Computed values

## rubidium calcium tin selenide (Rb2CaSn2Se4) (C2/m)
r²SCAN results
ΔEf: -1.2 eV/atom

## PtCuAg4 intermetallic (C2/m)
PET-OMAD-S (machine-learned potential) results
ΔEf: 0.1 eV/atom

## Al5P4Sb (I-4)
r2SCAN+rVV10 results
remark: doubtful: it includes the strain energy of another functional's geometry
ΔEf: -0.6 eV/atom

## MoPt5 (P-62m)
r²SCAN results
ΔEf: -0.2 eV/atom